Relaxed structures from a DFT study of Rh on Ir's site at the 1/2⟨110⟩ edge dislocation in Ir (Fm-3m)

They can include metastable forms and reference structures, such as a clean host or a free molecule. Learned potentials proposed many of the starting structures, and made any amorphous part.

The defect in the dipole's cell (Ir743Rh), relaxed in PBEsol with the first 508 atoms held:
744
Lattice="42.242 0 0 0.0701 26.5451 2.3458 0 0 9.383" pbc="T T T"
Ir 2.668 1.22 0.73
Ir 16.853 1.278 0.72
Ir 5.489 1.352 0.706
Ir 8.315 1.439 0.677
Ir 11.181 1.449 0.669
Ir 14.026 1.4 0.69
Ir 28.224 7.383 0.734
Ir 30.926 7.353 0.733
Ir 33.63 7.372 0.733
Ir 36.332 7.435 0.734
Ir 25.526 7.457 0.736
Ir 39.026 7.532 0.736
Ir 22.84 7.565 0.741
Ir 41.702 7.654 0.747
Ir 36.507 0.834 0.788
Ir 39.303 0.955 0.769
Ir 42.103 1.085 0.75
Ir 20.177 7.7 0.76
Ir 2.107 7.796 0.775
Ir 17.555 7.863 0.803
Ir 4.707 7.96 0.83
Ir 7.276 8.044 0.896
Ir 9.841 8.022 0.949
Ir 12.414 8.031 0.931
Ir 14.977 8.009 0.867
Ir 6.8 3.602 1.431
Ir 9.733 3.622 1.377
Ir 12.665 3.618 1.392
Ir 37.836 3.08 1.538
Ir 21.181 3.238 1.515
Ir 40.616 3.198 1.523
Ir 1.162 3.329 1.503
Ir 18.383 3.382 1.49
Ir 3.962 3.468 1.474
Ir 15.565 3.534 1.456
Ir 26.924 9.634 1.507
Ir 29.598 9.582 1.502
Ir 32.273 9.576 1.502
Ir 34.949 9.616 1.505
Ir 24.257 9.728 1.515
Ir 37.622 9.698 1.511
Ir 40.283 9.813 1.522
Ir 0.686 9.95 1.541
Ir 21.604 9.854 1.529
Ir 40.096 16.521 1.542
Ir 35.063 2.984 1.55
Ir 18.97 10.005 1.554
Ir 3.313 10.1 1.57
Ir 5.931 10.223 1.606
Ir 13.737 10.248 1.623
Ir 16.351 10.158 1.589
Ir 8.541 10.271 1.633
Ir 11.137 10.272 1.638
Ir 0.492 16.664 1.564
Ir 3.149 16.787 1.577
Ir 16.514 16.827 1.579
Ir 5.818 16.881 1.584
Ir 8.494 16.936 1.588
Ir 11.169 16.945 1.59
Ir 13.844 16.908 1.586
Ir 8.284 5.759 2.011
Ir 11.192 5.761 1.983
Ir 14.15 5.728 2.069
Ir 17.116 5.632 2.23
Ir 5.264 5.703 2.182
Ir 30.916 5.138 2.314
Ir 25.435 5.249 2.306
Ir 28.178 5.171 2.312
Ir 33.652 5.159 2.313
Ir 36.393 5.227 2.308
Ir 39.138 5.327 2.3
Ir 22.684 5.359 2.296
Ir 41.892 5.447 2.288
Ir 19.923 5.49 2.277
Ir 2.424 5.579 2.26
Ir 36.253 11.873 2.282
Ir 38.904 11.98 2.296
Ir 41.544 12.115 2.315
Ir 20.355 12.164 2.323
Ir 1.937 12.261 2.339
Ir 38.68 18.671 2.3
Ir 41.312 18.822 2.337
Ir 40.864 25.39 2.347
Ir 1.424 25.523 2.329
Ir 4.221 25.648 2.309
Ir 18.241 25.573 2.321
Ir 7.017 25.749 2.291
Ir 15.44 25.696 2.301
Ir 9.823 25.798 2.282
Ir 12.638 25.779 2.285
Ir 17.726 12.317 2.352
Ir 4.569 12.395 2.368
Ir 15.094 12.433 2.383
Ir 7.204 12.476 2.398
Ir 9.835 12.503 2.415
Ir 12.462 12.49 2.409
Ir 1.739 18.95 2.353
Ir 4.428 19.056 2.357
Ir 7.128 19.131 2.358
Ir 15.235 19.091 2.356
Ir 9.832 19.166 2.358
Ir 12.534 19.152 2.358
Ir 38.052 25.254 2.368
Ir 6.901 1.404 3.036
Ir 12.611 1.437 3.022
Ir 9.741 1.451 3.015
Ir 37.904 0.892 3.124
Ir 40.702 1.019 3.105
Ir 1.263 1.153 3.086
Ir 18.266 1.205 3.077
Ir 4.078 1.289 3.065
Ir 15.44 1.345 3.052
Ir 26.874 7.415 3.08
Ir 29.575 7.362 3.079
Ir 32.278 7.357 3.079
Ir 34.981 7.399 3.079
Ir 24.181 7.507 3.083
Ir 37.68 7.48 3.08
Ir 21.505 7.63 3.094
Ir 40.367 7.59 3.086
Ir 0.788 7.722 3.104
Ir 18.86 7.777 3.123
Ir 3.413 7.877 3.145
Ir 37.529 14.145 3.074
Ir 40.161 14.284 3.102
Ir 0.554 14.429 3.126
Ir 19.109 14.479 3.132
Ir 3.196 14.561 3.144
Ir 16.465 14.604 3.149
Ir 0.226 21.094 3.146
Ir 2.979 21.211 3.135
Ir 5.723 21.307 3.128
Ir 13.938 21.339 3.125
Ir 16.682 21.254 3.132
Ir 8.463 21.368 3.123
Ir 11.2 21.38 3.123
Ir 16.264 7.949 3.179
Ir 5.994 8.019 3.209
Ir 13.695 8.034 3.247
Ir 5.849 14.661 3.157
Ir 8.505 14.715 3.168
Ir 11.159 14.723 3.171
Ir 13.813 14.687 3.163
Ir 39.701 20.963 3.17
Ir 8.557 8.041 3.273
Ir 11.129 8.018 3.297
Ir 8.262 3.624 3.741
Ir 11.193 3.619 3.722
Ir 19.783 3.308 3.849
Ir 2.56 3.398 3.836
Ir 5.374 3.54 3.803
Ir 16.979 3.456 3.82
Ir 14.134 3.597 3.773
Ir 28.261 9.602 3.85
Ir 30.936 9.573 3.847
Ir 33.611 9.59 3.849
Ir 36.449 3.028 3.89
Ir 39.225 3.137 3.877
Ir 42.009 3.262 3.859
Ir 25.59 9.676 3.856
Ir 36.286 9.652 3.853
Ir 22.928 9.787 3.867
Ir 38.954 9.752 3.861
Ir 20.285 9.927 3.886
Ir 41.608 9.879 3.876
Ir 2.001 10.024 3.9
Ir 17.659 10.085 3.916
Ir 4.623 10.17 3.934
Ir 38.783 16.446 3.872
Ir 41.413 16.594 3.9
Ir 1.818 16.728 3.917
Ir 4.482 16.838 3.927
Ir 17.845 16.773 3.92
Ir 7.156 16.914 3.933
Ir 9.832 16.946 3.935
Ir 12.507 16.933 3.934
Ir 15.18 16.873 3.929
Ir 40.962 23.214 3.93
Ir 1.507 23.342 3.911
Ir 4.286 23.459 3.897
Ir 7.058 23.548 3.886
Ir 15.374 23.501 3.892
Ir 9.83 23.593 3.882
Ir 12.601 23.575 3.884
Ir 15.043 10.213 3.953
Ir 7.238 10.257 3.968
Ir 9.84 10.274 3.984
Ir 12.435 10.265 3.979
Ir 9.744 5.763 4.33
Ir 6.777 5.737 4.43
Ir 12.648 5.752 4.35
Ir 15.676 5.691 4.517
Ir 24.061 5.301 4.647
Ir 37.765 5.274 4.65
Ir 21.305 5.423 4.634
Ir 40.514 5.385 4.641
Ir 1.031 5.513 4.623
Ir 3.833 5.646 4.58
Ir 18.526 5.561 4.604
Ir 34.925 11.836 4.621
Ir 37.58 11.921 4.634
Ir 5.619 25.703 4.646
Ir 14.04 25.745 4.637
Ir 8.418 25.781 4.63
Ir 11.232 25.798 4.628
Ir 29.547 5.148 4.66
Ir 32.284 5.142 4.66
Ir 26.807 5.205 4.655
Ir 35.022 5.188 4.657
Ir 40.225 12.045 4.651
Ir 0.62 12.187 4.672
Ir 19.04 12.241 4.683
Ir 3.253 12.332 4.699
Ir 5.886 12.443 4.729
Ir 16.41 12.382 4.713
Ir 13.778 12.468 4.744
Ir 39.99 18.75 4.668
Ir 0.401 18.888 4.692
Ir 3.081 19.006 4.701
Ir 16.582 19.046 4.701
Ir 5.777 19.098 4.703
Ir 13.885 19.127 4.703
Ir 8.48 19.154 4.704
Ir 11.183 19.165 4.704
Ir 39.46 25.323 4.703
Ir 42.266 25.457 4.684
Ir 2.823 25.587 4.665
Ir 16.84 25.638 4.656
Ir 8.52 12.495 4.755
Ir 11.148 12.501 4.761
Ir 42.103 1.085 5.442
Ir 2.668 1.22 5.422
Ir 16.853 1.279 5.411
Ir 5.489 1.353 5.398
Ir 8.315 1.439 5.369
Ir 11.181 1.449 5.36
Ir 14.027 1.4 5.381
Ir 28.224 7.383 5.425
Ir 30.926 7.353 5.424
Ir 33.63 7.372 5.425
Ir 36.332 7.435 5.425
Ir 25.526 7.457 5.427
Ir 39.026 7.532 5.428
Ir 22.84 7.565 5.433
Ir 41.702 7.653 5.439
Ir 38.845 14.211 5.434
Ir 36.507 0.834 5.479
Ir 39.303 0.955 5.46
Ir 20.177 7.7 5.451
Ir 2.107 7.796 5.467
Ir 17.555 7.863 5.494
Ir 4.706 7.96 5.521
Ir 41.478 14.357 5.46
Ir 1.874 14.498 5.481
Ir 17.789 14.546 5.487
Ir 4.521 14.617 5.497
Ir 7.177 14.694 5.509
Ir 9.832 14.725 5.517
Ir 12.485 14.711 5.514
Ir 15.139 14.652 5.502
Ir 41.089 21.03 5.501
Ir 1.604 21.155 5.486
Ir 4.352 21.263 5.477
Ir 7.094 21.343 5.471
Ir 15.309 21.3 5.474
Ir 9.832 21.38 5.468
Ir 12.568 21.366 5.469
Ir 7.276 8.044 5.588
Ir 9.841 8.022 5.641
Ir 12.414 8.031 5.622
Ir 14.977 8.009 5.559
Ir 15.564 3.534 6.148
Ir 6.8 3.602 6.122
Ir 9.733 3.622 6.068
Ir 12.665 3.618 6.084
Ir 35.063 2.984 6.241
Ir 37.836 3.08 6.229
Ir 21.181 3.238 6.207
Ir 40.616 3.198 6.214
Ir 1.162 3.329 6.194
Ir 18.384 3.381 6.181
Ir 3.962 3.468 6.166
Ir 26.924 9.634 6.198
Ir 29.598 9.582 6.194
Ir 32.273 9.576 6.193
Ir 34.949 9.616 6.197
Ir 24.257 9.728 6.206
Ir 37.622 9.698 6.203
Ir 40.283 9.813 6.213
Ir 0.686 9.95 6.232
Ir 21.604 9.854 6.221
Ir 18.97 10.005 6.245
Ir 40.096 16.521 6.234
Ir 2.897 23.403 6.249
Ir 16.763 23.449 6.244
Ir 5.673 23.508 6.236
Ir 13.988 23.544 6.232
Ir 8.444 23.577 6.229
Ir 11.215 23.592 6.228
Ir 3.313 10.1 6.262
Ir 5.931 10.223 6.298
Ir 13.737 10.248 6.314
Ir 16.351 10.158 6.28
Ir 8.541 10.271 6.324
Ir 11.137 10.272 6.33
Ir 0.492 16.664 6.256
Ir 3.149 16.787 6.269
Ir 16.514 16.827 6.271
Ir 5.818 16.881 6.276
Ir 8.494 16.936 6.28
Ir 11.169 16.945 6.281
Ir 13.844 16.908 6.277
Ir 39.565 23.145 6.288
Ir 0.115 23.28 6.266
Ir 8.284 5.759 6.702
Ir 11.192 5.761 6.675
Ir 14.15 5.728 6.76
Ir 17.116 5.632 6.922
Ir 5.264 5.703 6.873
Ir 30.916 5.138 7.006
Ir 25.435 5.249 6.998
Ir 28.178 5.17 7.004
Ir 33.652 5.159 7.005
Ir 36.393 5.227 7
Ir 39.138 5.327 6.992
Ir 22.684 5.359 6.987
Ir 41.892 5.447 6.98
Ir 19.923 5.49 6.968
Ir 2.424 5.579 6.952
Ir 36.253 11.873 6.973
Ir 38.904 11.98 6.988
Ir 41.544 12.115 7.006
Ir 20.355 12.164 7.015
Ir 1.936 12.261 7.031
Ir 17.726 12.317 7.043
Ir 38.68 18.671 6.992
Ir 41.312 18.822 7.029
Ir 1.739 18.95 7.044
Ir 4.428 19.056 7.048
Ir 7.128 19.131 7.049
Ir 15.235 19.091 7.048
Ir 9.832 19.166 7.05
Ir 12.534 19.152 7.049
Ir 40.864 25.39 7.039
Ir 1.424 25.523 7.02
Ir 4.221 25.648 7.001
Ir 18.241 25.573 7.013
Ir 7.017 25.749 6.983
Ir 15.441 25.696 6.992
Ir 9.823 25.798 6.973
Ir 12.638 25.779 6.977
Ir 4.569 12.395 7.059
Ir 15.094 12.433 7.075
Ir 7.204 12.476 7.089
Ir 9.835 12.503 7.106
Ir 12.462 12.49 7.101
Ir 38.052 25.254 7.06
Ir 15.44 1.345 7.743
Ir 6.901 1.405 7.728
Ir 12.611 1.437 7.714
Ir 9.741 1.451 7.706
Ir 37.904 0.892 7.816
Ir 40.702 1.019 7.797
Ir 1.264 1.153 7.778
Ir 18.266 1.205 7.769
Ir 4.078 1.289 7.756
Ir 26.874 7.415 7.772
Ir 29.575 7.362 7.77
Ir 32.278 7.357 7.77
Ir 34.981 7.399 7.771
Ir 24.181 7.507 7.775
Ir 37.68 7.48 7.772
Ir 21.505 7.63 7.786
Ir 40.367 7.59 7.777
Ir 0.788 7.722 7.796
Ir 18.86 7.777 7.815
Ir 3.413 7.877 7.837
Ir 37.529 14.145 7.766
Ir 40.161 14.284 7.794
Ir 0.554 14.429 7.817
Ir 19.109 14.479 7.824
Ir 3.196 14.561 7.835
Ir 16.465 14.604 7.841
Ir 5.849 14.661 7.849
Ir 0.226 21.094 7.838
Ir 2.979 21.211 7.827
Ir 5.723 21.307 7.819
Ir 13.938 21.339 7.817
Ir 16.682 21.254 7.824
Ir 8.463 21.368 7.815
Ir 11.2 21.38 7.814
Ir 16.264 7.949 7.87
Ir 5.994 8.019 7.9
Ir 13.695 8.034 7.938
Ir 8.505 14.715 7.86
Ir 11.159 14.723 7.863
Ir 13.813 14.687 7.855
Ir 39.701 20.963 7.862
Ir 8.558 8.041 7.964
Ir 11.129 8.018 7.988
Ir 8.262 3.625 8.433
Ir 11.194 3.619 8.413
Ir 19.783 3.308 8.541
Ir 2.56 3.398 8.527
Ir 5.374 3.54 8.494
Ir 16.979 3.456 8.511
Ir 14.134 3.597 8.465
Ir 28.261 9.602 8.542
Ir 30.935 9.573 8.539
Ir 33.611 9.59 8.54
Ir 25.59 9.676 8.547
Ir 36.286 9.652 8.545
Ir 36.449 3.028 8.582
Ir 39.225 3.137 8.568
Ir 42.009 3.262 8.551
Ir 22.928 9.787 8.558
Ir 38.954 9.752 8.553
Ir 20.285 9.927 8.577
Ir 41.608 9.879 8.567
Ir 2.001 10.024 8.591
Ir 17.659 10.085 8.608
Ir 4.623 10.17 8.625
Ir 15.043 10.213 8.644
Ir 38.783 16.446 8.564
Ir 41.413 16.594 8.592
Ir 1.818 16.728 8.609
Ir 4.482 16.838 8.619
Ir 17.845 16.773 8.612
Ir 7.156 16.914 8.624
Ir 9.832 16.946 8.627
Ir 12.507 16.933 8.625
Ir 15.18 16.873 8.62
Ir 40.962 23.214 8.622
Ir 1.507 23.342 8.603
Ir 4.286 23.459 8.588
Ir 7.058 23.548 8.577
Ir 15.374 23.501 8.583
Ir 9.83 23.593 8.574
Ir 12.601 23.575 8.575
Ir 7.238 10.257 8.659
Ir 9.84 10.274 8.675
Ir 12.435 10.265 8.671
Ir 9.744 5.764 9.022
Ir 12.648 5.752 9.041
Ir 6.776 5.737 9.122
Ir 15.676 5.691 9.209
Ir 26.807 5.205 9.347
Ir 35.022 5.188 9.348
Ir 24.061 5.301 9.339
Ir 37.765 5.274 9.342
Ir 21.305 5.423 9.326
Ir 40.515 5.385 9.332
Ir 1.031 5.513 9.315
Ir 3.833 5.646 9.271
Ir 18.526 5.561 9.295
Ir 34.925 11.836 9.313
Ir 37.58 11.921 9.326
Ir 40.225 12.045 9.342
Ir 16.84 25.638 9.348
Ir 5.619 25.703 9.337
Ir 14.04 25.745 9.329
Ir 8.418 25.781 9.322
Ir 11.232 25.798 9.319
Ir 29.547 5.148 9.351
Ir 32.284 5.142 9.352
Ir 0.62 12.187 9.363
Ir 19.04 12.241 9.374
Ir 3.253 12.332 9.39
Ir 5.886 12.443 9.421
Ir 16.41 12.382 9.404
Ir 8.52 12.495 9.446
Ir 13.777 12.468 9.436
Ir 39.99 18.75 9.36
Ir 0.401 18.888 9.384
Ir 3.081 19.006 9.393
Ir 16.582 19.046 9.392
Ir 5.777 19.098 9.395
Ir 13.885 19.127 9.395
Ir 8.48 19.154 9.395
Ir 11.183 19.165 9.395
Ir 39.46 25.323 9.395
Ir 42.266 25.457 9.375
Ir 2.823 25.587 9.356
Ir 11.148 12.501 9.452
Ir 38.845 14.211 10.126
Ir 41.478 14.357 10.152
Ir 1.874 14.498 10.172
Ir 17.789 14.546 10.179
Ir 4.521 14.617 10.188
Ir 7.177 14.694 10.201
Ir 9.832 14.725 10.209
Ir 12.485 14.711 10.206
Ir 15.139 14.652 10.194
Ir 41.089 21.03 10.192
Ir 1.604 21.155 10.178
Ir 4.352 21.263 10.168
Ir 7.094 21.343 10.162
Ir 15.309 21.3 10.166
Ir 9.832 21.38 10.16
Ir 12.568 21.366 10.161
Ir 2.897 23.403 10.941
Ir 16.763 23.449 10.936
Ir 5.673 23.508 10.928
Ir 13.988 23.544 10.924
Ir 8.444 23.577 10.92
Ir 11.215 23.592 10.92
Ir 39.565 23.145 10.979
Ir 0.115 23.28 10.957
Ir 19.674 1.133 0.743
Ir 30.895 0.717 0.808
Ir 33.708 0.748 0.804
Ir 28.086 0.759 0.801
Ir 25.286 0.861 0.782
Ir 22.483 0.993 0.762
Ir 26.748 3.002 1.546
Ir 23.969 3.109 1.533
Ir 32.252 16.247 1.455
Ir 27.052 16.293 1.479
Ir 29.658 16.253 1.456
Ir 34.857 16.272 1.474
Ir 24.437 16.412 1.516
Ir 37.473 16.372 1.509
Ir 21.814 16.568 1.547
Ir 29.52 2.936 1.554
Ir 32.291 2.929 1.554
Ir 19.173 16.711 1.568
Ir 30.958 18.509 2.138
Ir 28.394 18.476 2.183
Ir 33.529 18.474 2.174
Ir 36.094 18.517 2.24
Ir 28.289 11.823 2.272
Ir 30.942 11.795 2.265
Ir 33.597 11.811 2.27
Ir 25.635 11.899 2.285
Ir 22.99 12.018 2.302
Ir 25.833 18.556 2.252
Ir 23.238 18.717 2.308
Ir 20.599 18.868 2.339
Ir 21.047 25.435 2.34
Ir 17.927 18.994 2.353
Ir 29.519 25.07 2.415
Ir 32.397 25.07 2.419
Ir 35.229 25.132 2.394
Ir 26.691 25.153 2.388
Ir 23.862 25.292 2.362
Ir 29.635 14.024 3.025
Ir 32.262 14.019 3.023
Ir 27.004 14.074 3.049
Ir 34.894 14.053 3.044
Ir 26.686 0.804 3.138
Ir 35.109 0.786 3.143
Ir 23.886 0.923 3.118
Ir 21.08 1.062 3.099
Ir 24.372 14.181 3.08
Ir 21.743 14.33 3.109
Ir 19.434 21.14 3.143
Ir 29.489 0.73 3.152
Ir 32.301 0.722 3.153
Ir 36.875 20.835 3.234
Ir 24.995 20.866 3.214
Ir 22.195 21.007 3.164
Rh 27.993 20.771 3.387
Ir 33.881 20.767 3.405
Ir 30.971 20.759 3.455
Ir 30.955 16.247 3.799
Ir 25.745 16.342 3.842
Ir 28.358 16.266 3.81
Ir 33.552 16.253 3.807
Ir 36.164 16.313 3.837
Ir 30.905 2.924 3.9
Ir 28.134 2.963 3.896
Ir 33.677 2.951 3.899
Ir 25.36 3.051 3.886
Ir 22.576 3.172 3.871
Ir 23.127 16.49 3.878
Ir 20.496 16.642 3.904
Ir 23.74 23.115 3.95
Ir 20.942 23.26 3.925
Ir 18.154 23.39 3.906
Ir 29.488 22.891 4.049
Ir 35.337 22.938 3.996
Ir 26.563 22.96 3.985
Ir 38.166 23.075 3.957
Ir 32.424 22.897 4.055
Ir 29.673 18.501 4.496
Ir 32.246 18.491 4.494
Ir 29.616 11.803 4.613
Ir 32.269 11.797 4.612
Ir 26.962 11.855 4.624
Ir 24.311 11.953 4.638
Ir 27.111 18.491 4.565
Ir 34.81 18.48 4.552
Ir 24.539 18.631 4.626
Ir 37.382 18.587 4.618
Ir 21.671 12.089 4.657
Ir 21.923 18.796 4.673
Ir 19.265 18.933 4.694
Ir 28.103 25.097 4.748
Ir 25.277 25.217 4.719
Ir 36.642 25.188 4.726
Ir 22.452 25.365 4.697
Ir 19.643 25.505 4.677
Ir 30.955 25.063 4.766
Ir 33.818 25.092 4.755
Ir 19.674 1.133 5.434
Ir 28.32 14.042 5.38
Ir 30.949 14.017 5.367
Ir 33.577 14.03 5.377
Ir 25.688 14.119 5.411
Ir 36.212 14.091 5.404
Ir 23.057 14.254 5.441
Ir 30.896 0.717 5.5
Ir 33.708 0.748 5.495
Ir 28.086 0.758 5.493
Ir 25.286 0.86 5.474
Ir 22.484 0.992 5.454
Ir 20.427 14.406 5.467
Ir 23.598 20.936 5.531
Ir 38.297 20.896 5.538
Ir 20.812 21.075 5.496
Ir 18.056 21.2 5.482
Ir 26.465 20.808 5.635
Ir 35.397 20.793 5.662
Ir 29.511 20.759 5.795
Ir 32.403 20.755 5.795
Ir 32.252 16.246 6.146
Ir 29.658 16.252 6.147
Ir 29.52 2.936 6.245
Ir 32.291 2.929 6.245
Ir 26.748 3.002 6.238
Ir 23.969 3.109 6.224
Ir 27.052 16.293 6.17
Ir 34.857 16.272 6.166
Ir 24.437 16.41 6.207
Ir 37.473 16.372 6.2
Ir 21.813 16.567 6.239
Ir 19.173 16.711 6.259
Ir 25.148 23.038 6.311
Ir 36.759 23.005 6.319
Ir 22.341 23.188 6.281
Ir 19.546 23.327 6.26
Ir 28.004 22.896 6.353
Ir 30.956 22.898 6.405
Ir 33.891 22.899 6.375
Ir 30.96 18.501 6.831
Ir 25.827 18.546 6.942
Ir 28.393 18.486 6.87
Ir 33.529 18.474 6.866
Ir 36.094 18.518 6.932
Ir 28.289 11.823 6.964
Ir 30.942 11.795 6.957
Ir 33.597 11.81 6.962
Ir 25.635 11.899 6.977
Ir 22.99 12.018 6.993
Ir 23.237 18.716 6.999
Ir 20.598 18.867 7.031
Ir 17.926 18.994 7.044
Ir 21.047 25.435 7.032
Ir 29.521 25.071 7.107
Ir 32.396 25.07 7.111
Ir 35.23 25.132 7.086
Ir 26.691 25.152 7.078
Ir 23.863 25.291 7.054
Ir 29.636 14.025 7.717
Ir 32.262 14.018 7.715
Ir 27.004 14.075 7.74
Ir 34.894 14.053 7.735
Ir 29.489 0.73 7.843
Ir 32.304 0.724 7.845
Ir 26.686 0.805 7.83
Ir 35.108 0.785 7.834
Ir 23.885 0.925 7.81
Ir 21.08 1.062 7.79
Ir 24.372 14.18 7.772
Ir 21.742 14.331 7.801
Ir 19.434 21.14 7.834
Ir 36.878 20.834 7.924
Ir 25.007 20.866 7.905
Ir 22.196 21.007 7.855
Ir 28.013 20.779 8.088
Ir 30.954 20.757 8.146
Ir 33.879 20.767 8.098
Ir 30.955 16.247 8.49
Ir 25.745 16.342 8.535
Ir 28.357 16.265 8.502
Ir 33.553 16.252 8.499
Ir 36.164 16.313 8.528
Ir 30.905 2.925 8.591
Ir 28.134 2.963 8.589
Ir 33.677 2.951 8.59
Ir 25.36 3.051 8.577
Ir 22.576 3.172 8.562
Ir 23.127 16.489 8.57
Ir 20.496 16.642 8.596
Ir 23.74 23.115 8.642
Ir 38.166 23.076 8.648
Ir 20.942 23.26 8.616
Ir 18.153 23.39 8.597
Ir 29.486 22.895 8.744
Ir 32.418 22.896 8.746
Ir 35.339 22.938 8.686
Ir 26.567 22.96 8.674
Ir 29.673 18.496 9.191
Ir 32.247 18.49 9.186
Ir 34.81 18.48 9.243
Ir 29.616 11.804 9.305
Ir 32.269 11.796 9.303
Ir 26.962 11.855 9.316
Ir 24.311 11.953 9.33
Ir 21.671 12.089 9.349
Ir 27.112 18.498 9.254
Ir 24.538 18.629 9.319
Ir 37.382 18.587 9.309
Ir 21.923 18.796 9.364
Ir 19.265 18.933 9.385
Ir 28.103 25.1 9.441
Ir 33.817 25.09 9.446
Ir 25.276 25.218 9.41
Ir 36.642 25.188 9.417
Ir 22.453 25.364 9.388
Ir 19.643 25.505 9.368
Ir 30.958 25.066 9.459
Ir 28.32 14.043 10.072
Ir 30.949 14.018 10.059
Ir 33.577 14.03 10.068
Ir 25.688 14.119 10.102
Ir 36.212 14.091 10.096
Ir 23.057 14.254 10.133
Ir 20.427 14.407 10.159
Ir 23.598 20.937 10.22
Ir 38.297 20.897 10.23
Ir 20.812 21.075 10.188
Ir 18.056 21.2 10.174
Ir 26.455 20.811 10.316
Ir 35.399 20.793 10.352
Ir 29.512 20.762 10.486
Ir 32.401 20.757 10.481
Ir 28.002 22.904 11.049
Ir 25.154 23.039 11.006
Ir 36.758 23.005 11.011
Ir 22.341 23.188 10.973
Ir 19.546 23.327 10.951
Ir 30.95 22.897 11.103
Ir 33.893 22.899 11.064
